Computed values

With r2SCAN meta-GGA, we obtain for Ta₂Co₃Ni(101̄7) surface (R3̄m) a surface energy per unit area of 2.9 J m⁻².
Calculations on ScTi₄Mn₂(101̄7) surface (R3̄m) with r2SCAN meta-GGA yield a surface energy per unit area of 1.7 J m⁻².
With r2SCAN meta-GGA, we obtain for the (1-11) surface of Mn2Fe5 (P-1) a surface energy per unit area of 2.4 J m⁻².
With r2SCAN meta-GGA, we obtain for HfWSi(001) surface (Pnma) a surface energy per unit area of 2.7 J m⁻².